crystal	case	functional	mean W-O bond length [Å]	mean W-N bond length [Å]	shortest intermolecular O-H contact [Å]	shortest intermolecular H-H contact [Å]	shortest intermolecular N-H contact [Å]	shortest intermolecular W-C contact [Å]
solid W(C14H25N2)2O2 (C14H25N2 has SMILES CC(=NC1CCCCC1)[N-]C1CCCCC1)	molecular crystal, space group Pna21, 4 formula units per primitive cell, hypothetical packing copied from the Mo analogue	rev-vdW-DF2	1.753	2.197	2.14	1.99	2.61	4.17